## Sb-substituted R3m InGaZnO<sub>4</sub> (In-site fraction 4%, dopant density 4.9×10²⁰ cm⁻³), crystal with Ga and Zn in separate layers, periodic array of neutral dopants, at the undoped r2SCAN lattice, no spin-orbit coupling
TASK on r2SCAN geometries results
remark: not checked against measurements
calculated mean energy of the Sb s in-gap level relative to the valence band maximum: 1.81 eV
calculated onset of the Sb s impurity band in the band gap, measured from the valence band top: 1.72 eV
calculated E<sub>top</sub> − E<sub>VBM</sub> of the Sb s in-gap band: 1.83 eV
electron filling of the in-gap Sb s impurity band: 100 %
Sb-projected weight of the Sb s-derived gap state: 32 %